MgCoO2 (No. 31)
functional: DFT-PBE
remark: not the ground state
net moment: 0.75 μB per atom